Q: What does DD-RSH-CAM give for As in an interstitial position in alpha-quartz silica?
A: The minimum As–Si interatomic distance in charge state -3 is 2.39 Å.

Task: estimate the r2SCAN result for As on N's site in β-Si3N4 (P63/m) (on the 6h site with 3 Si neighbours at a mean 1.74 Å) (remark: this charge state isn't settled).
Answer: minimum As–Si interatomic distance in charge state -4 2.37 Å and off-center displacement of As (charge state -4) 2.06 Å